Calculated properties

Within ωB97X-D3(BJ), gaseous RuCpEt(CO)2⁺ (doublet, cation of: dicarbonyl(cyclopentadienyl)(ethyl)ruthenium) is found to have a Hirshfeld spin population on the ethyl ligand of 0.06 and a Hirshfeld spin population on each carbonyl ligand of 0.08.